Simulation summary

## Y3GaSe4S2 in P1
MACE-MPA-0 (machine-learned potential) results
formation energy: -1.6 eV per atom